First-principles data

We ran r2SCAN+rVV10 on the reaction [C6H14Si]H* + RuO4 → [C6H14Si]ORuO2(OH)* at a full inhibitor layer of butyl(dimethylamino)dimethylsilane (bound by SiMe2(nBu)(NMe2) + H* → SiC6H15* + C2H7N; 2.1 per nm²) on non-crystalline SiO2 with 4.1 surface OH groups per square nanometer (1.45 nm² cell) (remark: one patch of a glass that a learned potential made; the slab has a lower form) and found that its length of the reacting H–O bond in the transition-state structure is 1.14 Å, its length of the reacting C–O bond in the transition-state structure is 2.62 Å and its length of the reacting C–H bond in the transition-state structure is 1.44 Å.